Calculated properties

Formula	Space group	System	Method	Remark	Result
BaSrCa2O4	P4/mmm	-	SevenNet-0 (machine-learned potential)	-	mean atomic volume 17.4 Å³/atom
Sc8Zr2ZnHg	I4/mmm	-	HSE	without LO-TO splitting	maximum zone-center phonon frequency (no LO-TO splitting) 222 1/cm
Zn3Al	R-3m	with the lattice vectors of Au3Al	GGA-PBEsol	doubtful	DOS near EF (about ±0.2 eV) 0.319 states/eV per atom; mean carrier speed at the Fermi energy 10.74 10⁵ m/s
BaZn2Pb3S6	C2/m	-	GGA-PBEsol	-	mean atomic volume 23.2 Å³/atom